DFT results

## α-Al2O3 in R-3c, interstitial C, charge -2
HSE06 results
interatomic distance r(C–Al) to the 3rd closest Al atom: 1.97 Å
spring constant for stretching between carbon and the 3rd closest aluminum atom: 8.8 eV/Å²
separation between carbon and its 4th closest neighboring aluminum atom: 1.98 Å
k_stretch(C–Al) for the 4th nearest Al: 6.7 eV/Å²